First-principles data

According to DFT-HSE06, interstitial H in wurtzite BeO (P63mc) (net spin 0 μB at charge +1 and 1 μB at charge 0, in a metastable form at charge +1) (remark: one charge is never the lowest (negative U); one vibration describes it poorly; from an extrapolated curve; such values missed their lab check) has a Huang Rhys factor (charge 0, from the geometry of charge +1) of 38.